Simulation summary

According to r²SCAN ΔSCF, an O atom (neighbours Ga at 1.84 Å (which has 4 O), In at 2.05 Å (4 O), In at 2.20 Å (6 O)) in amorphous InGaZnO4 cooled from the melt at 270 K/ps (defect-free, melt-quenched sample 2) (remark: not checked against measurements; a learned potential made the glass) has an O 1s binding energy relative to the average for oxygen in the defect-free film of 0.26 eV.